| Formula | Space group | Theory | Energy of formation [eV per atom] |
|---|---|---|---|
| Ta3Ti3N4 (tantalum titanium nitride) | #99 | r2SCAN+SOC | -1.2 |
| Co2Ru2YLaB4 | #21 | r2SCAN | -0.5 |